Simulation summary

r2SCAN+rVV10 gives the (Fe_Ti–V_O) defect associate at the 180° domain wall lying in the (100) plane of tetragonal BaTiO$_3$ (with a and b clamped to SrTiO3, charge +1, defect at (0.5, 0.5, 0.5) and (0.5, 0.5, 0) of the non-polar parent's cell, one defect per 65 Å² of wall) a shortest bond length of Fe at its most favourable position at the domain wall of 1.92 Å, a Fe Bader charge at the energetically favored wall site of 1.76 e, a magnetic moment of Fe (at its best place at the wall) of 3.96 μB, a shortest bond distance around Fe in the more stable domain of 1.93 Å, a q$_{Bader}$(Fe) in the preferred domain of 1.76 e and a magnetic moment of Fe (in its preferred domain) of 3.96 μB.